HSE06 hybrid DFT run on defect complex of an oxygen vacancy and an added chlorine atom near the a-ZrO2/a-Al2O3 heterointerface, 0.1 Å into the a-Al2O3 from interface 1 (remark: one site in one model; shallow levels aren't counted) finished: stable charge state at the a-ZrO2 VBM = 1 e, defect charge state with the Fermi level at the conduction band edge of amorphous ZrO2 = -1 e